| Formula | System | Method | Remark | Result |
|---|---|---|---|---|
| H-terminated Ge(110) except at the reaction site | reaction BCl3(g) → BCl2* + Cl* (dissociative adsorption) at two bonded surface atoms (bare Ge and bare Ge), periodic surface cell, 1.36 nm² | RPBE//r2SCAN+rVV10 | r2SCAN+rVV10 missed its lab check on barriers; a barrierless path may exist | activation barrier relative to the adsorbed state 0.00 eV; transition-state energy relative to the separated reactants 0.23 eV; activation energy of the reverse reaction 0.55 eV; overall activation energy, largest rise from any state to a later one 0.23 eV |
| (110)-oriented silicon in which every top surface atom carries one H atom | etch step I2(g) → I (on a further Si) + I (on a further Si), with the surface's Si-Si parted, and Si-H formed (the first reaction of I2 near the Si-Si back bond of (*Si)(*SiH)2SiI), supercell cross-section 1.25 nm² | r2SCAN+rVV10 | this method missed its lab check on barriers; a lower path may exist; another bond may react more easily | activation barrier relative to the adsorbed reactants 1.36 eV; transition-state energy relative to the separated reactants 0.93 eV; reverse barrier height 0.15 eV |
| hydroxylated α-cristobalite SiO2(101) (single silanols, 4.9 OH/nm²) | reaction O-InMe2* + MeNH2 → O-InMe(NHMe)* + CH4 (co-reactant's ligand exchange; following O-H* + InMe3 → O-InMe2* + CH4; the grafted In is bonded to one O and one OH of the surface), slab area 1.63 nm² per cell | HSE06-D3(BJ)//r2SCAN+rVV10 | r2SCAN+rVV10 missed its lab check on barriers | energy barrier relative to the adsorbed reactants 1.29 eV; transition-state energy relative to the separated reactants 0.22 eV |
| β-Si3N4(0001) terminated with 6.0 NH2 and 6.0 NH groups per nm² | reaction Ta-N-H* + TaCl5 → Ta-N-TaCl4* + HCl (next cycle's ligand exchange; following N-H* + TaCl5 → N-TaCl4* + HCl and then N-TaCl4* + NH3 → N-TaCl3(NH2)* + HCl and then N-TaCl3(NH2)* + NH3 → N-TaCl2(NH2)2* + HCl and then N-TaCl2(NH2)2* + NH3 → N-TaCl(NH2)3* + HCl and then N-TaCl(NH2)3* + NH3 → N-Ta(NH2)4* + HCl; the grafted Ta is bonded to one NH of the surface), slab area 1.50 nm² per cell | HSE06-D3(BJ)//r2SCAN+rVV10 | r2SCAN+rVV10 missed its lab check on barriers; a lower path may exist; the saddle may be that of another motion | energy barrier relative to the adsorbed reactants 0.63 eV; transition-state energy relative to the separated reactants -1.57 eV; barrier for the reverse step from an intermediate 0.29 eV; overall energy barrier including desorption (largest rise from any state to a subsequent one) 1.03 eV |